DFT results

LiFeI4 [P2/m], no spin
functional: r2SCAN+rVV10
electronic DOS in a window of about ±0.4 eV centered on the Fermi energy: 1.187 states/eV per atom
E − E_FM (reference started ferromagnetic): 1296 meV per Fe atom

ZnIr₂Fe [P4/mmm], ε_biax = +2% in the (001) plane
functional: WC
electronic DOS in a window of about ±0.4 eV centered on the Fermi energy: 0.831 states/eV per atom
largest local magnetic moment (spin contribution): 2.525 μ_B

Ni₇CoSi₂Ge₂ [Pm], ε_biax = +2% in the (010) plane
functional: vdW-DF2
electronic DOS in a window of about ±0.4 eV centered on the Fermi energy: 0.438 states/eV per atom

VNbO4 [P-421m]
functional: DFT-PBEsol
electronic DOS in a window of about ±0.4 eV centered on the Fermi energy: 0.380 states/eV per atom
spin polarization P close to the Fermi level: 77.44 %
largest local magnetic moment (spin contribution): 1.613 μ_B

Cu₄Ti₂HfSi₄ [Imm2]
functional: DFT-r2SCAN
electronic DOS in a window of about ±0.4 eV centered on the Fermi energy: 0.485 states/eV per atom

Al₃GaInO₈ [Cm]
functional: DFT-PBEsol
remark: doubtful: the average over energy may be far from the value at the Fermi level itself, and can even change the other way
electronic DOS in a window of about ±0.4 eV centered on the Fermi energy: 0.417 states/eV per atom

Au6Sn5 [C2/c]
functional: DFT-HSE06
electronic DOS in a window of about ±0.4 eV centered on the Fermi energy: 0.319 states/eV per atom

ReTiV₂S₈ [Pmm2], ordered Pmm2 structure with 57% unlike-atom pairs
functional: BEEF-vdW
electronic DOS in a window of about ±0.4 eV centered on the Fermi energy: 0.266 states/eV per atom
spin polarization P close to the Fermi level: 37.12 %
largest local magnetic moment (spin contribution): 0.826 μ_B

Al₂Ag₃Ta [P6₃/mmc], constrained to the TaCu₃Al₂ lattice
functional: DFT-r2SCAN
electronic DOS in a window of about ±0.4 eV centered on the Fermi energy: 0.377 states/eV per atom

ZnMgSrSi₂ [I-4]
functional: DFT-PBEsol
electronic DOS in a window of about ±0.4 eV centered on the Fermi energy: 0.280 states/eV per atom
ΔE vs. I-4m2 order: 0.882 meV per atom

In₂Co [Fddd]
functional: HISS
electronic DOS in a window of about ±0.4 eV centered on the Fermi energy: 0.385 states/eV per atom

Al₂NbHf₅C₄ [P3m1], constrained to the Ti₅NbAl₂C₄ lattice
functional: DFT-PBEsol
electronic DOS in a window of about ±0.4 eV centered on the Fermi energy: 0.286 states/eV per atom

Al₆Pt₅ [Immm], constrained to the Ni₅Al₆ lattice
functional: SCAN
remark: doubtful: the average over energy may be far from the value at the Fermi level itself, and can even change the other way
electronic DOS in a window of about ±0.4 eV centered on the Fermi energy: 0.289 states/eV per atom

W₄BC [P2/c], ε_biax = -0.75% in the (100) plane
functional: DFT-r2SCAN
electronic DOS in a window of about ±0.4 eV centered on the Fermi energy: 0.418 states/eV per atom
E(ε) − E(0): 2.464 meV per atom
average of the two in-plane principal stresses (tension taken as positive): -3.924 GPa

Cu₁₁Al [C2/m]
functional: DFT-PBEsol
electronic DOS in a window of about ±0.4 eV centered on the Fermi energy: 0.300 states/eV per atom
Hill shear modulus: 58.44 GPa
aggregate Young's modulus Y (VRH): 156.6 GPa
polycrystalline Poisson's ratio ν (Hill average): 0.340
longitudinal sound speed in the polycrystalline material: 5.258 km/s
polycrystalline shear wave velocity: 2.591 km/s

ZrW₃S₆Te₂ [Imm2], +1% [001] uniaxial strain
functional: HSE06+D3(BJ)
electronic DOS in a window of about ±0.4 eV centered on the Fermi energy: 0.228 states/eV per atom
E(ε) − E(0): 1.200 meV per atom
uniaxial normal stress (compression negative): 1.955 GPa

Bi₂Zr₃Sb [Cmcm]
functional: HSE12s
electronic DOS in a window of about ±0.4 eV centered on the Fermi energy: 0.485 states/eV per atom

TiTa₂Si₂C₅ [P3m1], ordered P3m1 structure with 40% unlike-atom pairs
functional: OFR2
electronic DOS in a window of about ±0.4 eV centered on the Fermi energy: 0.249 states/eV per atom

Au₇Ta₅ [C2/m]
functional: TM
electronic DOS in a window of about ±0.4 eV centered on the Fermi energy: 0.705 states/eV per atom

PtW₂ZrS₈ [P3m1]
functional: rev-vdW-DF2
electronic DOS in a window of about ±0.4 eV centered on the Fermi energy: 0.289 states/eV per atom

Sn₃ZrS₅Te₃ [P3m1], at p = 1 GPa
functional: HSE06+D3(BJ)
electronic DOS in a window of about ±0.4 eV centered on the Fermi energy: 0.151 states/eV per atom

NaPrRuH6 [F-43m]
functional: DFT-PBEsol
electronic DOS in a window of about ±0.4 eV centered on the Fermi energy: 0.703 states/eV per atom
spin polarization P close to the Fermi level: 99.99 %
largest local magnetic moment (spin contribution): 1.909 μ_B

Fe₂NbZrP₂ [Pmn2₁], applied [001]–[010] shear of +3%
functional: DFT-HSE06
remark: doubtful: the average over energy may be far from the value at the Fermi level itself, and can even change the other way
electronic DOS in a window of about ±0.4 eV centered on the Fermi energy: 0.382 states/eV per atom

Pd₅MnCd₄ [P4/mmm], treated as non-magnetic
functional: DFT-r2SCAN
electronic DOS in a window of about ±0.4 eV centered on the Fermi energy: 0.660 states/eV per atom